Simulation summary

HSE06 (relaxed in HSE06) predicts that interstitial N<sub>2</sub> in an amorphous In–Ga–Zn oxide with atomic ratio In:Ga:Zn = 1:2:1 (site beside a cavity, molecular N<sub>2</sub> when q = 0, no metal–N bond at either end, n-type limit with E<sub>F</sub> at the CBM, vs. N<sub>2</sub> gas) (remark: a learned potential made the glass; not checked against measurements; without dispersion; one site in one model) has a defect formation energy, q = 0 of 1.06 eV.

rev-vdW-DF2 predicts that Ta(HF)N adsorbed on the N-terminated (10-11) surface of ε-TaN (remark: this method missed its lab check; some starts fell apart, so it may be short-lived) has a formation energy relative to Ta(s), HF(g), NH<sub>3</sub>(g) and H<sub>2</sub>(g) of -0.18 eV.

RPBE//rev-vdW-DF2 predicts that Al-terminated Al<sub>3</sub>Ta(110) slab carrying adsorbed Ta(CH<sub>3</sub>C(CH<sub>2</sub>)(CH<sub>3</sub>)N) (remark: the same calculation in rev-vdW-DF2 missed its lab check) has a formation energy relative to Ta(s), CH<sub>4</sub>(g), NH<sub>3</sub>(g) and H<sub>2</sub>(g) of 4.92 eV.

rev-vdW-DF2 predicts that CHCH<sub>2</sub>OH_ads on ruthenium (0001) (remark: this method missed its lab check) has a formation energy w.r.t. CH<sub>4</sub>(g) + H<sub>2</sub>O(g) + H<sub>2</sub>(g) of 1.54 eV.

rev-vdW-DF2 gives CH<sub>3</sub>C(CH<sub>3</sub>)OH_ads on molybdenum (110) (remark: this method missed its lab check) a formation energy w.r.t. CH<sub>4</sub>(g) + H<sub>2</sub>O(g) + H<sub>2</sub>(g) of 1.61 eV.

HSE gives interstitial H in amorphous In-Ga-Zn oxide (In:Ga:Zn = 3:1:1) (mean over sites, Fermi level at the conduction band minimum, against ½H2) (remark: a learned potential made the glass; not checked against measurements; some of its traps are shallow in r2SCAN, and may ionise in a larger cell) a defect formation energy, q = -1 of 0.91 eV.

DD-PBE0 gives interstitial F in amorphous In-Ga-Zn oxide (In:Ga:Zn = 1:3:2) (at a site where it rests at charge -1 as a fluoride ion, with F bonded to Ga at 1.93 Å, Zn at 2.34 Å, Fermi level at the conduction band minimum, against ½F2) (remark: a learned potential made the glass; not checked against measurements; one site in one model) a defect formation energy, q = -1 of -4.10 eV.

optB88-vdW//rev-vdW-DF2 gives CH<sub>3</sub>NHCH adsorbed on δ-Ni<sub>2</sub>Si(100) (b < a < c setting) with Ni termination (remark: the same calculation in rev-vdW-DF2 missed its lab check) a formation energy w.r.t. CH<sub>4</sub>(g) + NH<sub>3</sub>(g) + H<sub>2</sub>(g) of 1.77 eV.

GGA-PBEsol predicts that the Cu vacancy on fcc Cu(331) (in a larger cell of 180 sites, ideal cut) (remark: not checked against measurements) has a formation energy relative to the bulk of 0.36 eV.

RPBE//rev-vdW-DF2 predicts that CH<sub>3</sub>CH<sub>2</sub>CH<sub>2</sub>CH<sub>2</sub>/MoSi<sub>2</sub>(10-11) (hexagonal phase, Si termination) (remark: the same calculation in rev-vdW-DF2 missed its lab check) has a ΔE<sub>f</sub> [CH<sub>4</sub>(g)/H<sub>2</sub>(g) reference] of 2.88 eV.

DD-PBE0 gives N on O's site in amorphous In-Ga-Zn oxide (In:Ga:Zn = 5:1:6) (at an O site originally bonded to Zn at 2.02 Å, In at 2.14 Å, Zn at 2.24 Å, In at 2.36 Å, Fermi level at the conduction band minimum, against ½N2 and ½O2) (remark: a learned potential made the glass; not checked against measurements, and a related check on crystals missed; a single hole may be bound too weakly; one site in one model) a defect formation energy, q = 0 of 4.68 eV.

DD-PBE0 gives Cl_i in a-InGaZnO<sub>4</sub> (quench rate 3 K/ps) (where at net charge -1 it sits as a chloride ion forming a 2.47 Å Cl–Ga bond plus 2.79 Å and 2.81 Å Cl–Zn bonds, electron chemical potential at the CBM, referred to (1/2)Cl<sub>2</sub>) (remark: a learned potential made the glass; not checked against measurements; one site in one model) a defect formation energy, q = -1 of -0.64 eV.